Computed values

According to r2SCAN shifted to the HSE06 gap, CaMgSc4S8 (R3m) has a zero-frequency electronic refractive index of 2.33, an ion-clamped dielectric constant of 5.43, a refractive index at 589 nm of 2.47, a double refraction at long wavelengths of 0.062, an optical anisotropy Δn (589 nm) of 0.084 and an Abbe number (ν$_{d}$) of 12.